At the revTPSS level, ordered Mg0.5Zn0.5S0.5Se0.5 [P4/mmm] shows an average DOS within approximately ±0.2 eV of the Fermi level of 0.110 states/eV per atom.

According to PET-OMat-S (machine-learned potential), TiSi5C6 [P3m1] has a mean atomic volume of 11 A^3/atom.

According to PET-OMAD-S (machine-learned potential), ZrMoSiGe [Pmm2] (remark: doubtful: it relaxed to a cell whose proportions differ from the given one's by over 8%) has a mean atomic volume of 17 A^3/atom.

At the r²SCAN level, ordered Mg0.5Cd0.5SiAs2 [I-4] (uniaxial strain ∥ [110]: +2.4%, transverse dimensions constant) shows a lowest zone-center optical phonon frequency (negative if imaginary) of 66.59 cm^-1, a relative permittivity εr (electronic contribution, averaged over directions) of 10.11 and a directionally averaged long-wavelength refractive index of 3.180.

According to AM05+U, Cu2CrAlO4 [C2/m] has a net spin moment of 0.0 Bohr magnetons per atom.

According to PBEsol, Sr2CdIn3 [Cm] has an incompressibility of 40 GPa.

According to r²SCAN, ordered HgSe0.75S0.25 [Amm2] (-3% uniaxial deformation along [010]) has a longest S bond length in the first coordination shell of 2.638 Å and an average transverse strain of 1.023 %.

According to r²SCAN+D3(BJ)-ATM, ZrV2N3 [R32] (cell parameters taken from ZrNb2N3) has a net spin moment of 0.2 Bohr magnetons per atom.